Within DFT-PBEsol, monoclinic Zn₂Be₂Te₃Se (C2) is found to have a mean electronic relative permittivity of 7.984 and a long-wavelength refractive index (mean over directions) of 2.825.